First-principles data

r²SCAN+rVV10 run on Ba4P (Cm) finished: NN Ba–P separation = 3.25 angstrom
r²SCAN+rVV10 run on Sn₂PbCl₆ (P2₁/c) finished: NN Sn–Cl separation = 2.66 angstrom, NN Pb–Cl separation = 2.89 angstrom
DFT (r2SCAN) run on Sc₂YLa (Fm-3m) finished: NN La–Sc separation = 3.39 angstrom, NN Y–Sc separation = 3.39 angstrom
r²SCAN+rVV10 run on CsK2HgCl5 (Immm) finished: NN Hg–Cl separation = 2.56 angstrom, NN K–Cl separation = 3.04 angstrom, NN Cs–Cl separation = 3.72 angstrom
r²SCAN+rVV10 run on AmLiCs₂Cl₆ (Fm-3m) finished: NN Li–Cl separation = 2.56 angstrom, NN Am–Cl separation = 2.69 angstrom, NN Cs–Cl separation = 3.71 angstrom
DFT (r2SCAN) run on Al₃Pd₄Y₂ (Cmce) finished: NN Pd–Al separation = 2.54 angstrom, NN Y–Pd separation = 2.98 angstrom
DFT (r2SCAN) run on SnZn₂Ca₆ (Immm) finished: closest Zn–Zn contact distance = 2.46 angstrom, NN Ca–Zn separation = 3.09 angstrom, NN Ca–Sn separation = 3.33 angstrom
r²SCAN+rVV10 run on CuPbRbBr₄ (P2₁/m) finished: NN Cu–Br separation = 2.39 angstrom, NN Pb–Br separation = 3.00 angstrom, NN Rb–Br separation = 3.31 angstrom
r²SCAN+U run on perovskite PuCrO₃ finished: NN Cr–O separation = 1.97 angstrom, NN Pu–O separation = 2.36 angstrom
DFT (r2SCAN) run on Ni3GeP (Cm) finished: NN Ni–P separation = 2.23 angstrom, NN Ni–Ge separation = 2.35 angstrom
r²SCAN+rVV10 run on CsBiCl14 (P1) finished: closest Cl–Cl contact distance = 2.02 angstrom, NN Bi–Cl separation = 2.47 angstrom, NN Cs–Cl separation = 3.47 angstrom
r²SCAN+rVV10 run on ThGeI6 (P-31m) finished: NN Ge–I separation = 3.03 angstrom, NN Th–I separation = 3.08 angstrom
DFT (r2SCAN) run on NaAuI₄O₁₂ (P2₁/c) finished: NN I–O separation = 1.79 angstrom, NN Au–O separation = 2.00 angstrom, NN Na–O separation = 2.38 angstrom
DFT (r2SCAN) run on Ga₅IrY₃ (P-62m) finished: NN Ir–Ga separation = 2.68 angstrom, closest Ga–Ga contact distance = 2.72 angstrom, NN Y–Ir separation = 2.86 angstrom
DFT (r2SCAN) run on TiFeKSe₃ (P2₁/m) finished: NN Fe–Se separation = 2.39 angstrom, NN Ti–Se separation = 2.55 angstrom, NN K–Se separation = 3.27 angstrom
r²SCAN+rVV10 run on C₁₈H₁₄ClNO₂ (P2₁) finished: NN C–H separation = 1.08 angstrom, NN C–N separation = 1.16 angstrom, NN C–O separation = 1.23 angstrom, closest C–C contact distance = 1.37 angstrom, NN C–Cl separation = 1.74 angstrom
DFT (r2SCAN) run on Pd₃Ba₆O (Cmc2₁) finished: NN Ba–O separation = 2.50 angstrom, NN Ba–Pd separation = 3.15 angstrom
DFT (r2SCAN) run on Au₃CsSi (C2/m) finished: NN Au–Si separation = 2.40 angstrom, NN Cs–Au separation = 3.58 angstrom
r²SCAN+rVV10 run on RbU2Se5 (Immm) finished: NN U–Se separation = 2.73 angstrom, NN Rb–Se separation = 3.54 angstrom
r²SCAN+U run on NaCa2PuO6 (P21/c) finished: NN Pu–O separation = 1.98 angstrom, NN Na–O separation = 2.27 angstrom, NN Ca–O separation = 2.33 angstrom
r²SCAN+rVV10 run on Au₂EuSrSb₂ (P-3m1) finished: NN Au–Sb separation = 2.71 angstrom, NN Eu–Au separation = 3.37 angstrom, NN Sr–Sb separation = 3.46 angstrom
DFT (r2SCAN) run on Ti4Ta3Nb4 (C2/m) finished: NN Ti–Nb separation = 2.78 angstrom, NN Ta–Nb separation = 2.79 angstrom
r²SCAN+rVV10 run on TiCr₄Te₈ (P-3m1) finished: NN Cr–Te separation = 2.73 angstrom, NN Ti–Te separation = 2.77 angstrom
DFT (r2SCAN) run on ScHfPtCu (F-43m) finished: NN Hf–Pt separation = 2.83 angstrom, NN Sc–Cu separation = 2.83 angstrom, NN Sc–Pt separation = 2.83 angstrom
DFT (r2SCAN) run on Ir₃HfLu₂ (P4/mmm) finished: NN Hf–Ir separation = 2.78 angstrom, NN Lu–Ir separation = 2.88 angstrom
DFT (r2SCAN) run on AlRaSi₄O₃N₅ (Cmc2₁) finished: NN Si–O separation = 1.61 angstrom, NN Si–N separation = 1.64 angstrom, NN Al–O separation = 1.76 angstrom, NN Ra–O separation = 2.88 angstrom
DFT (r2SCAN) run on SnIrRhZr (F-43m) finished: NN Rh–Sn separation = 2.82 angstrom, NN Zr–Ir separation = 2.82 angstrom
DFT (r2SCAN) run on RhPt6Al (P4/mmm) finished: NN Pt–Al separation = 2.74 angstrom, closest Pt–Pt contact distance = 2.74 angstrom, NN Rh–Pt separation = 2.76 angstrom
DFT (r2SCAN) run on LiK₇Si₈ (Pa-3) finished: closest Si–Si contact distance = 2.39 angstrom, NN Li–Si separation = 2.70 angstrom, NN K–Si separation = 3.39 angstrom
DFT (r2SCAN) run on Ga₄Ni₂Ca₃ (C2/m) finished: NN Ni–Ga separation = 2.36 angstrom, NN Ca–Ni separation = 3.03 angstrom, NN Ca–Ga separation = 3.08 angstrom
r²SCAN+rVV10 run on IrTl₂RbBr₆ (Pmmn) finished: NN Ir–Br separation = 2.48 angstrom, NN Tl–Br separation = 3.25 angstrom, NN Rb–Br separation = 3.28 angstrom
r²SCAN+rVV10 run on PaPbCl₆ (P-31c) finished: NN Pa–Cl separation = 2.65 angstrom, NN Pb–Cl separation = 2.88 angstrom